SevenNet-l3i5 (machine-learned potential) predicts that the Ca2PtAu (010) surface (space group P21/m) (thickness t = 4.4 Å) has a surface energy σ of 0.6 J/m². HSE12s predicts that the V7Co (100) surface (space group I4/mmm) (thickness t = 10.3 Å) (remark: doubtful: it includes the strain energy of another functional's geometry) has a surface energy σ of 3.0 J/m². MACE-MPA-0 (machine-learned potential) gives the (010) surface of Cu2GeO3 (space group Cc) (10.6 Å film) a surface energy σ of 0.6 J/m². EAM (force field) gives the Co2Al3 (10-11) surface (space group R-3m) (thickness t = 7.1 Å) a surface energy σ of 1.4 J/m². SevenNet-l3i5 (machine-learned potential) gives the RhPt8Pd2 (100) surface (space group C2/m) (thickness t = 13.6 Å) a surface energy σ of 1.3 J/m². MACE-MPA-0 (machine-learned potential) gives the Sc2Hf2Zr (0001) surface (space group R-3m) (thickness t = 13.0 Å) a surface energy σ of 1.7 J/m². r2SCAN+SOC gives the (110) surface of HfNb2CN2 (space group I4mm) (4.4 Å film) (remark: doubtful: it includes the strain energy of another functional's geometry) a surface energy σ of 1.5 J/m². DFT-LDA gives the Y3PtZn2 (11-20) surface (space group P-3m1) (thickness t = 9.8 Å) (remark: doubtful: it includes the strain energy of another functional's geometry) a surface energy σ of 1.2 J/m². r2SCAN meta-GGA gives the Sc5ZrIn4 (110) surface (space group P4/mmm) (thickness t = 7.0 Å) a surface energy σ of 1.1 J/m². DFT-LDA predicts that the (110) surface of KBaSb (space group F-43m) (17.3 Å film) (remark: doubtful: it includes the strain energy of another functional's geometry) has a surface energy σ of 0.4 J/m². HSE06 hybrid DFT gives the (11-20) surface plane of magnesium cyanamide (MgCN2) (space group R-3m) (thickness t = 4.9 Å) a surface energy σ of 0.7 J/m². r2SCAN meta-GGA gives the TaPt (001) surface (space group Pmma) (thickness t = 5.0 Å) a surface energy σ of 2.4 J/m². DFT (PBEsol) predicts that the Sr2P (001) surface (space group Fd-3m) (thickness t = 12.5 Å) has a surface energy σ of 0.4 J/m². BEEF-vdW predicts that the Ba4TeI4 (001) surface (space group C2/m) (thickness t = 10.3 Å) (remark: doubtful: it includes the strain energy of another functional's geometry) has a surface energy σ of 0.2 J/m². r2SCAN meta-GGA predicts that the Cd2SeTe (010) surface (space group Pmc21) (thickness t = 7.7 Å) has a surface energy σ of 0.2 J/m². DFT-LDA gives the (110) surface of Y3PdZn2 (space group P4/mmm) (9.9 Å film) (remark: doubtful: it includes the strain energy of another functional's geometry) a surface energy σ of 1.2 J/m². r2SCAN meta-GGA gives the (100) surface of CaPt2GeSi (space group P4/nmm) (8.5 Å film) a surface energy σ of 1.0 J/m². DFT (PBEsol) gives the CaRhPtGa2 (100) surface (space group P4/nmm) (thickness t = 8.5 Å) a surface energy σ of 1.3 J/m². r2SCAN meta-GGA predicts that the (110) surface of PtAg (space group P4/nmm) (3.9 Å film) has a surface energy σ of 1.6 J/m². r2SCAN meta-GGA predicts that the Ti4Fe2As3 (010) surface (space group Amm2) (thickness t = 16.6 Å) (remark: doubtful) has a surface energy σ of 1.7 J/m². PET-OMat-S (machine-learned potential) gives the (11-20) surface of WTiSiC3 (space group P3m1) (6.3 Å film) a surface energy σ of 1.8 J/m². BEEF-vdW gives the (100) surface of MgZnO2 (space group Pna21) (5.7 Å film) (remark: doubtful: it includes the strain energy of another functional's geometry) a surface energy σ of 1.2 J/m². HSE06 hybrid DFT gives the LuHOSe (010) surface (space group P21/m) (thickness t = 5.8 Å) a surface energy σ of 0.7 J/m². SOGGA gives the Ti2TaNb3 (010) surface (space group P-1) (thickness t = 10.7 Å) (remark: doubtful: it includes the strain energy of another functional's geometry) a surface energy σ of 2.5 J/m². vdW-DF2 predicts that the YZr3 (0001) surface (space group P63/mmc) (thickness t = 5.2 Å) (remark: doubtful: it includes the strain energy of another functional's geometry) has a surface energy σ of 1.2 J/m². PET-OMat-S (machine-learned potential) gives the MgFeF4 (001) surface (space group C2/c) (thickness t = 5.3 Å) a surface energy σ of 0.6 J/m². rev-vdW-DF2 gives the Nb2PdSi2 (100) surface (space group P4/mbm) (thickness t = 12.8 Å) (remark: doubtful: it includes the strain energy of another functional's geometry) a surface energy σ of 2.6 J/m². DFT (PBEsol) predicts that the Ca2AgN (001) surface (space group Cmcm) (thickness t = 4.9 Å) has a surface energy σ of 0.7 J/m². r2SCAN meta-GGA gives the ZrTiCoPd (110) surface (space group P4mm) (thickness t = 4.2 Å) a surface energy σ of 1.7 J/m². DFT (PBEsol) gives the LaCuIrGe2 (100) surface (space group I-4m2) (thickness t = 8.3 Å) a surface energy σ of 1.2 J/m². HISS predicts that the Mg3YCu3 (0001) surface (space group P63/m) (thickness t = 10.9 Å) (remark: doubtful: it includes the strain energy of another functional's geometry) has a surface energy σ of 1.1 J/m². PET-OMat-S+D3(BJ) (machine-learned potential) predicts that the Ga2SSe2 (010) surface (space group Cm) (thickness t = 7.5 Å) has a surface energy σ of 0.5 J/m².